{"formula": "metathesis reaction CuI + AlH(CH3)2 → CuH + Al(CH3)2I in the gas phase", "xc": "ωB97X-D3(BJ)", "length of the first reactant's copper–iodine bond undergoing reaction [Å]": 2.37, "first-reactant Mayer bond order for the Cu–I bond that undergoes reaction": 1.04, "Hirshfeld partial charge on the Cu atom of the first reactant [e]": 0.36, "length of the reacting Al–H bond in the second reactant [Å]": 1.59, "Mayer bond order in reactant 2 of the Al–H bond involved in the reaction": 0.94, "Hirshfeld atomic charge q(Al) in the second reactant [e]": 0.55}
{"formula": "the gas-phase insertion CuI + SiF2 → Cu(SiF2I)", "xc": "ωB97X-D3(BJ)", "remark": "a species has a lower, rearranged form", "internuclear distance R(Cu-I) of the ruptured bond in the reaction product [Å]": 3.87, "MBO of the broken Cu–I bond in the product": 0.06, "r_Cu–Si (new bond, product geometry) [Å]": 2.24, "Cu–Si Mayer bond order in the product (new bond)": 1.04, "r_Si–I (new bond, product geometry) [Å]": 2.44, "Si–I Mayer bond order in the product (new bond)": 1.12}